Computed values

r2SCAN+rVV10 predicts that the SrRuO3(001)/wz-AlN(0001)/SrRuO3(001) heterostructure in short circuit with SrO electrode termination at both interfaces (8-cation-plane slab, perovskite SrRuO3 (cubic phase) strained in plane to fit the ferroelectric, abrupt interfaces, no domain walls) (remark: not checked against measurements) has a lower principal value of the electrode's lattice-mismatch strain when fitted to the film (positive if stretched) of -3.1 % and a first principal strain ε1 of the electrode lattice-matched to the film (tension positive) of 0.7 %. DFT-r2SCAN predicts that the N_O–N_O pair in cuprite Cu2O (charge -1, D2d symmetry, atom: one of the defect's two N, with 4 Cu as neighbours) (remark: a nearby empty level may soften the modes too much) has a largest principal self-force constant with all other atoms frozen of 21.4 eV/Å², a self-force constant along the middle principal axis with the rest of the lattice frozen of 21.2 eV/Å² and an on-site IFC (softest axis, other atoms fixed) of 20.9 eV/Å². DD-PBE0 on r2SCAN+rVV10 geometries predicts that Sn-substituted rutile TiO2 (1 Sn_Ti per 8-f.u. cell) (P1 structure, (110) film constrained to the IrO2 lattice) (remark: not checked against measurements) has a theoretical VBM–CBM gap of 3.32 eV. RPBE ΔSCF on r2SCAN+rVV10 geometries predicts that a surface Mo atom (bonded to O and 10 Mo, and to O of the adsorbate; 1.1 Å below the adsorbate-free surface's top heavy atom) beside reacted acetylacetone (enol) (split into C5H7O2 (on Mo) and H (on Mo)) on 0.5 ML O(3-fold hollow)/Mo(110)-(2×1) (adsorption density 0.89 nm⁻²) (remark: its lab check passed, but had no case like this; other products may be lower) has a Mo 3d5/2 BE (vs. EF, one-point calibration to experiment) of 228.10 eV and a Mo 3d5/2 core-level shift with respect to the substrate line of 0.21 eV. HSE06 on r2SCAN+rVV10 geometries gives layered hexagonal Al0.75Sc0.25N doped with 2.08 cat% La, held flat (σ = 0, single SQS configuration, Al35Sc12LaN48) (remark: this method missed its lab check) a theoretical VBM–CBM gap (counting any defect levels) of 2.97 eV. rev-vdW-DF2//r2SCAN+rVV10 predicts that the etch step (*N)2(*NH)Si(NH2) + HF(g) → (*N)2SiF(NH2)···*NH2 (HF adding across the Si-N back bond (to *NH), with a neighbouring group of the surface as the proton's relay) on a-Si3N4 surface at coverages of 4.3 nm⁻² for NH2 and 4.3 nm⁻² for NH (at the Si that starts bonded to N at 1.71, N at 1.71, N at 1.81 and N at 1.85 Å, 1.16 nm² cell) (remark: r2SCAN+rVV10 missed its lab check on barriers; a higher saddle may lie on the way; its edge-sharing tetrahedra may be unusually reactive; one patch of a glass that a learned potential made; one site of one small amorphous model; other bonds change too; the saddle covers only a later part of the step; the saddle covers only part of the step; the surface is metastable, as it has a lower form) has an Ea (reverse) of 3.26 eV. binary-encounter-Bethe (BEB) theory on Hartree-Fock orbitals with an ωB97M-V threshold gives gaseous GaMe2(dmp) (name: (3-dimethylaminopropyl)dimethylgallium) (remark: not checked against measurements) a maximum total electron-impact ionization cross section of 24.1 Å² and an electron energy at the ionization cross section maximum of 76 eV. ωB97M-V/SMD//B3LYP-D4 gives the aqueous cleavage of the Si-O bond of Si(CH3)3-OSi(OH)3 (a cluster model of a silylated oxide or low-k film) by H2PO4⁻ (3 further explicit waters, etchant at 1 mol/L, direct path with no adduct) (remark: this method missed its lab check) an overall free-energy barrier ΔG‡ (25 °C, largest climb from the reactants or any earlier minimum) of 113.7 kJ mol⁻¹, a log10 k (Eyring, per bond, k in s⁻¹, 25 °C, 1 M etchant) of -7.1 and a log10 of the dilute-limit bimolecular TST rate constant per bond in M⁻¹ s⁻¹ at 25 °C of -7.1.